First-principles data

compound & symmetry & system & functional & work function [eV] \\
\hline
(010) Si₃GeC₂ surface & Cc & 5.0 Å film & PBE+D3(BJ) & 5.15 \\